First-principles data

Compound & Space group & Functional & Result \\
\hline
hexagonal ordered Mg$_{0.75}$Hg$_{0.25}$O & P$\bar{6}$m2, hexagonal & hybrid DFT (HSE06) & calculated minimum direct band gap 1.117 eV \\
monoclinic Rb$_2$GaScO$_4$ & P2/m, monoclinic & hybrid DFT (HSE06) & calculated minimum direct band gap 4.710 eV; shear modulus (VRH average) 57.40 GPa; VRH Young's modulus 146.7 GPa; Poisson's ratio (Voigt–Reuss–Hill average) 0.278; isotropic aggregate V$_P$ 5.974 km s⁻¹; speed of sound (shear waves, polycrystal) 3.313 km s⁻¹ \\